Computed values

1. hexagonal WC(11-20) on top of trigonal ZrS2(0001): r2SCAN+rVV10 shortest distance across 2.43 Å, interface dipole -0.65 eV
2. hexagonal La(0001) on top of zircon-type HfSiO4(101): r2SCAN+rVV10 shortest distance across 2.36 Å, interface dipole 1.07 eV
3. cubic LaZn(100) on top of cubic GaAs(100): r2SCAN+rVV10 shortest distance across 2.91 Å, interface dipole -2.06 eV
4. hexagonal Pt2B(0001) on top of perovskite YScO3(001): r2SCAN+rVV10 shortest distance across 2.07 Å, interface dipole 1.74 eV